Simulation summary

Cs2ZrI6 (cesium hexaiodozirconate) (Fm-3m); PBEsol (remark: without LO-TO splitting); ω_max(Γ): 180 cm-1
Sc2GeS (R-3m); PBEsol (remark: without LO-TO splitting); ω_max(Γ): 304 cm-1
Al2GeTe (I-42d); LDA; lowest ω_opt(Γ) (< 0 if imaginary): 66.68 cm-1
tetragonal scheelite bismuth vanadium tetraoxide, biaxial ε∥ = -2%, (001) plane; SG4; E(ε) − E(0): 7.652 meV atom⁻¹; mean biaxial stress (tension positive): -4.737 GPa
SnAg5 (R32); PBEsol; mean atomic volume: 17.6 A^3/atom
Cu2LiNaS2 (Imm2); PBEsol; theoretical E_gap: 0.52 eV
hexagonal niobium diboride; r2SCAN; lowest ω_opt(Γ) (< 0 if imaginary): 425.0 cm-1
AgCuZnSiTe2Se2 (P1); rev-vdW-DF2 (remark: doubtful: it includes the strain energy of another functional's geometry); ΔHf: -0.22 eV atom⁻¹
GaY2Te (R-3m); MS2; density of states within about 0.2 eV of the Fermi energy: 0.397 states/eV per atom; mean carrier speed at the Fermi energy: 5.427 10⁵ m/s
Ga2Fe2S5 (P-3m1), under uniaxial strain of +2.4% in the [11-20] direction, other dimensions fixed; r2SCAN (remark: not the ground state); net magnetization: 0.89 μB/atom
Sc2LaF3At6 (Cm); r2SCAN; theoretical E_gap: 1.62 eV
In2CdCo6Sc3 (C2/m); r2SCAN; mean atomic volume: 14.6 A^3/atom